Computed values

According to PBEsol ΔSCF on r2SCAN+rVV10 geometries, a C atom (in C10H9Ru; bonded to H, 2 C and Ru; one of 9 alike) of the adsorbed product of the step RuCp2 → C10H9Ru* + H* (RuCp2 dissociates at a C-H bond of a ring) on Ir(111) with a quarter monolayer of O adsorbed at fcc hollows in a (2×2) pattern (0.98 nm⁻² coverage) (remark: its lab check passed, but had no case like this; the product may have lower forms) has a core-level C 1s binding energy (from the Fermi level, calibrated to one measured line) of 284.46 eV.